Computed values

Q: What does DD-r2SCAN give for the Ca_Hf–V_O complex in m-HfO₂ (O sublattice position coordinated by 3 Hf atoms, mean separation 2.08 Å, total spin magnetization 0 μB (charge state +2), 1 μB (charge state +1), metastable state of the +2 defect) (remark: may be a broken-symmetry spin state; one charge is never the lowest (negative U); the host also self-traps holes; such values missed their lab check)?
A: The vertical photoionisation energy for hole release from charge state +2 is 2.12 eV.

Q: What does hybrid DFT (HSE06) give for vanadium (V, which isn't a vacancy) on Ti's site in rutile TiO2 (space group P42/mnm) (net spin 1 μB at charge 0 and 2 μB at charge -1) (remark: depends on the cell's size; such energies were too low in their lab check)?
A: The E_abs for electron photoemission to the conduction band from q = -1 (vertical) is 2.27 eV.